First-principles data

formula  space group  theory  remark  formation energy [eV per atom]
CoNi2Al3  No. 164  DFT (r2SCAN)  -  -0.60
Pd2AuSn  No. 225  DFT (r2SCAN)  -  -0.36
Sc4In3N7  No. 160  vdW-DF3-opt2  doubtful: it includes the strain energy of another functional's geometry  -1.16
Sc2ZrGaN  No. 123  MACE-MPA-0 (machine-learned potential)  -  -1.11
K2SeSO5  No. 1  hybrid DFT (HSE06)  -  -1.41
MgCd3O4  No. 65  SevenNet-l3i5 (machine-learned potential)  -  -1.38
ScHf4N4  No. 87  DFT-PBEsol  -  -1.75
Cd2MnI2Cl4  No. 12  optB86b-vdW  doubtful: it includes the strain energy of another functional's geometry  -1.09
CaSnN2  No. 122  DFT (LDA)  doubtful: it includes the strain energy of another functional's geometry  -0.90
Mo3RhAl4  Cmmm  BEEF-vdW  -  -0.32
AgBa2TlI6  No. 146  r2SCAN+D4  -  -1.60
Na2HgSiTe4  No. 121  DFT (LDA)  -  -0.34
GaAl4P3As2  No. 160  MACE-MPA-0 (machine-learned potential)  -  -0.54
Ga2SbBi  I-42d  PET-OMAD-S (machine-learned potential)  -  -0.03
YHS2  Pmn21  r2SCAN+D3(BJ)  -  -1.63
RuC2  No. 71  TM  -  0.85
NaAg3ZrSe4  P-43m  PET-OMAD-S (machine-learned potential)  -  -0.67
ZrTa3Si4Te4  I4mm  SOGGA11  doubtful: it includes the strain energy of another functional's geometry  -0.56
HfNb3CN3  No. 38  DFT (r2SCAN)  -  -1.24
BaCu  P63/mmc  DFT-PBEsol  -  -0.04
GaAlNP  Cc  hybrid DFT (HSE06)  -  -0.68
Ag2CdSnTe4  No. 121  PET-OMAD-S+D3(BJ) (machine-learned potential)  -  -0.04
SnPb3STeSe2  No. 25  SOGGA11  -  -0.43
Hf3In2Al  No. 123  rev-vdW-DF2  doubtful: it includes the strain energy of another functional's geometry  -0.23